1. vacuum-separated HfO2 (-111) slab containing 6 cation layers and constructed from the monoclinic structure (space group P21/c), 2 H2O per face per 44 Å² cell, with 2 Gd substituting Hf and 1 O vacancy in the same cell, dopants in cation layer 2: r2SCAN+rVV10 (remark: not checked against measurements; sensitive to the arrangement of H) change in vacuum-level offset upon doping (face nearer the dopants minus far face) -0.35 eV
2. freestanding (001)-oriented HfO2 thin film 6 cation layers thick, cut from the ferroelectric orthorhombic Pca2_1 phase, polar axis c, 1×2 cell, with 2 × (OH⁻ added on the positive face and H⁺ added on the negative face), doped with 1 Y for Hf and 1 interstitial H per 52 Å² cell, dopants in the middle layers: LDA on r2SCAN+rVV10 geometries (remark: not checked against measurements; includes a rearrangement of a face; sensitive to the arrangement of H; its sign can depend on which middle layer the dopants took) change in E_vac(positive polar face) − E_vac(negative polar face) due to doping -1.48 eV